Within transition-state theory on r2SCAN+rVV10, the reaction [CH2O3S]H* + RuO4 → [CH2O3S]ORuO2(OH)* at a full inhibitor layer of methanesulfonic acid (bound by MeSO3H + OH* → CH3SO3* + H2O; 3.4 per nm²), less one molecule per cell, on non-crystalline SiO$_2$ with 4.1 surface OH groups per square nanometer (1.45 nm² surface unit cell, gas-phase pressure of 10 Pa) (remark: not checked against measurements; an unconfirmed saddle; one patch of a glass that a learned potential made; the slab has a lower form; with estimated vibrations) is found to have an Arrhenius activation energy of the reaction from the adsorbed state at 250 °C of 1.37 eV, a log10(A / s⁻¹) for the reaction from the adsorbed state at 250 °C of 11.6, a log10 k$_{fwd}$ (k$_{fwd}$ in s⁻¹, adsorbed reactant) at 250 °C of -1.7, a decadic logarithm of the reverse reaction rate constant, k in s⁻¹, at 250 °C of -3.1 and a base-10 logarithm of the reactive sticking coefficient, 250 °C of -12.3.